First-principles data

With RPA+ on HSE06's orbitals, we obtain for Cu_i diffusion in wurtzite beryllium monoxide (neutral, unpaired electrons: 1) (remark: The program warned of lost_moment; this method missed its lab check) an E_m in the (0 0 1) plane of 0.74 eV.

Calculations on Ni incorporated on the Cu sublattice in AgCuGeSe3 (Cc, No. 9) with r²SCAN with HSE06 band edges yield an unpaired electron number in the q = 0 state of 1.

Calculations on Si on Al's site next to Ti on Al's site in wurtzite AlN (P63mc) with HSE06 hybrid DFT yield a double donor level (2+/1+) above E_v of 2.89 eV, a double donor level (2+/1+) below E_c of 2.71 eV, a donor level (1+/0) above E_v of 4.37 eV, a donor ionization energy (1+/0) of 1.23 eV, an acceptor ionization energy (0/1−) of 5.51 eV and an acceptor level (0/1−) below E_c of 0.09 eV.

Calculations on Zn incorporated on the Ga sublattice complexed with N incorporated on the P sublattice in gallium monophosphide (GaP) with r2SCAN meta-GGA yield an E(d = 4.52 Å) − E(nearest pair) for q = -1 (lowest found) of 0.20 eV.

With HSE06 hybrid DFT, we obtain for Ag3InO8P2 (110) (C2/m, No. 12) (terminated by AgO (out of AgPO) over P (out of AgPO) and 2 O, from the bulk band edges) an ionization energy of 7.43 eV.

With r²SCAN with HSE06 band edges, we obtain for Si incorporated on the Al sublattice in Al2GeN4Zn (I-42m, No. 121) (μ_i fixed by the host's decomposition phases) a defect formation enthalpy with the Fermi energy at midgap of 0.28 eV.

With r2SCAN meta-GGA, we obtain for N on O's site next to interstitial H in hexagonal La2O3 (P-3m1) a transition level (0/2−) above E_v of 3.34 eV.

With r²SCAN with HSE06 band edges, we obtain for a Sr-site vacancy in distrontium zinc disilicate (Sr2ZnSi2O7) (P-42_1m, No. 113) (remark: further charges may be stable) a PL band width W(300 K) for electron capture by the -1 state of 0.81 eV.

With r²SCAN+rVV10 with HSE06 band edges, we obtain for As vacancy in Ge3As2Se6 (R-3m) (in the growth that favours it most) (remark: Its formation energy is below zero at every Fermi level, so either the crystal takes up this defect in bulk, or a competing phase that would limit it isn't listed) a defect formation enthalpy with the Fermi energy at midgap of -1.90 eV.

With HSE06 hybrid DFT, we obtain for P incorporated on the Si sublattice in sinoite (disilicon dinitride oxide) a transition level (1+/1−) above E_v of 4.68 eV and a transition level (1+/1−) below E_c of 1.92 eV.

Calculations on In incorporated on the Sn sublattice in Ba3Sn2 (P4_32_12, No. 96) (at the defect's most favorable μ limit) with r²SCAN with HSE06 band edges yield a defect formation energy at the valence band maximum (q = +1) of 0.28 eV, a defect formation energy at the valence band maximum (q = 0) of 0.52 eV and a defect formation energy at the valence band maximum (q = -1) of 0.93 eV.

Calculations on the (100) surface of UMoC2 (Pnma) (ending in UMo over C) with r2SCAN meta-GGA yield a magnetization integrated within the sphere around each topmost U atom of 1.81 μ_B.

Calculations on Nd on K's site in K2Zr(BO3)2 (R-3m) (in the growth that favours it most) with r²SCAN with HSE06 band edges (remark: further charges may be stable) yield a defect formation energy at the valence band maximum (q = +2) of -5.71 eV, a defect formation energy at the valence band maximum (q = +1) of -1.40 eV and a defect formation energy at the valence band maximum (q = 0) of 3.21 eV.

Calculations on the (100) surface of RuSbAs (Pmn21) (ending in half a plane of RuSbAs over RuSbAs) with r2SCAN meta-GGA yield a perpendicular relaxation of the outermost ruthenium atoms away from the slab's central plane of -0.12 Å, a perpendicular relaxation of the outermost antimony atoms away from the slab's central plane of 0.07 Å and a perpendicular relaxation of the outermost arsenic atoms away from the slab's central plane of -0.12 Å.

With r²SCAN with HSE06 band edges, we obtain for Si incorporated on the C sublattice in alpha-dimagnesium tricarbide (at (0.21, 0.88, 0), Wyckoff 4g, synthesis conditions most conducive to this defect) a defect formation energy at the valence band maximum (q = +2) of 2.80 eV, a defect formation energy at the valence band maximum (q = +1) of 2.25 eV and a defect formation energy at the valence band maximum (q = 0) of 2.85 eV.

Calculations on Ca incorporated on the La sublattice in lanthanum oxysulphate (La2O2(SO4)) (C2/c, No. 15) with HSE06 hybrid DFT yield a double donor level (2+/1+) above E_v of 1.00 eV, a double donor level (2+/1+) below E_c of 5.79 eV, a transition level (1+/1−) above E_v of 1.28 eV and a transition level (1+/1−) below E_c of 5.51 eV.

With r²SCAN+rVV10 with HSE06 band edges, we obtain for Cr incorporated on the Sn sublattice in As3Mg2PSn2 (C2, No. 5) an unpaired electron number in the q = +1 state of 1, an unpaired electron number in the q = 0 state of 2 and an unpaired electron number in the q = -1 state of 3.

Calculations on a Sn-site vacancy in BaS4SnZn (Fdd2, No. 43) (Wyckoff 16b, (x, y, z) = (0.07, 0.38, 0.29)) with r²SCAN+rVV10 with HSE06 band edges (remark: further charges may be stable) yield a free-to-bound emission linewidth at 300 K (hole capture in charge state -2) of 0.51 eV.

Calculations on F6Mn2Zn (001) (P4_2/mnm, No. 136) (terminated by half a layer of ZnF2 over MnF2, from the bulk band edges) with r²SCAN+U yield an ionization energy of 5.89 eV.

With r²SCAN+rVV10, we obtain for a neutral Se-site vacancy in 2H epsilon-gallium monoselenide (2g (0, 0, 0.35), selenium-rich growth) a formation energy of 3.19 eV.

With HSE06 hybrid DFT, we obtain for Li incorporated on the Mg sublattice in Mg3N4SrTi (I4_1/a, No. 88) (crystallographic site 16f, atomic coordinates (0.02, 0.41, 0.56)) (remark: further charges may be stable) an acceptor ionization energy (0/1−) of 0.38 eV and an acceptor level (0/1−) below E_c of 3.21 eV.

Calculations on La2O6TiV (010) (P2_1/c, No. 14) (terminated by O over O and La) with r²SCAN+U yield an isotropic part of the surface stress tensor (positive for tension) of 0.8 N/m.

With r2SCAN meta-GGA, we obtain for Au7Rb4Sn2 (01-12) (R-3m, No. 166) (terminated by Au over 2 Rb) an isotropic part of the surface stress tensor (positive for tension) of 1.0 N/m.

With r2SCAN meta-GGA, we obtain for Ruddlesden-Popper distrontium titanate (I4/mmm, No. 139) a distance between the nearest titanium and oxygen atoms of 1.94 Å and a distance between the nearest strontium and oxygen atoms of 2.48 Å.